{"compound": "Ti₂Ru₂CN", "space_group": "No. 119", "method": "PET-OMat-S (machine-learned potential)", "single-crystal elastic constant C44 [GPa]": 54.34}